{"formula": "anatase TiO₂ co-doped with 2 Al substituting for Ti and 2 interstitial Li per 8 formula units", "case": "lowest arrangement found, stress-free, space group P-4m2, the ideal anatase cell's axes a ≤ b", "xc": "r2SCAN+rVV10", "remark": "this method missed its lab check", "soft TO mode frequency for E ∥ a [cm⁻¹]": 66, "soft-mode frequency along the b axis [cm⁻¹]": 66, "soft-mode frequency along the c axis [cm⁻¹]": 165, "Δε_soft/ε_ion along a": 0.39, "ratio of the soft-mode dielectric strength to the ionic permittivity along b": 0.39, "soft-mode dielectric strength normalised to the sum over all polar phonons (E ∥ c)": 0.46}
{"formula": "CH₂CH* ⟶ CH₂C* + H* dissociation on the mixed Ru/Si-terminated (110) facet of RuSi (CsCl type)", "xc": "harmonic transition-state theory on RPBE//rev-vdW-DF2", "log10 of the forward rate constant in s⁻¹ at 200 °C": 10.8, "log10 of the forward rate constant in s⁻¹ at 300 °C": 11.2, "log10 of the forward rate constant in s⁻¹ at 400 °C": 11.5, "log10 of the backward rate constant in site⁻¹ s⁻¹ at 300 °C and unit coverages": 10.8}
{"formula": "O diffusion in bulk hcp Ru", "xc": "r2SCAN", "remark": "this method missed its lab check", "substitutional O energy relative to the most stable O site there [eV]": 0.29, "excess energy of O on an interstitial site over the most favorable O configuration there [eV]": 0.00}
{"formula": "otherwise H-covered Si(001)-2×1", "case": "reaction F* + H* → HF(g) (recombinative desorption) at the two atoms of one dimer (Ge-F and Ge-H), 2.36 nm² cell", "xc": "transition-state theory on r2SCAN+rVV10", "remark": "this method missed its lab check on barriers", "log₁₀ of the first-order rate constant for barrier crossing at 400 °C, in s⁻¹": -0.1, "log₁₀ of the first-order rate constant for barrier crossing at 600 °C, in s⁻¹": 3.0, "log₁₀ of the first-order rate constant for barrier crossing at 800 °C, in s⁻¹": 4.9, "log₁₀ of the first-order rate constant for barrier crossing at 1000 °C, in s⁻¹": 6.2}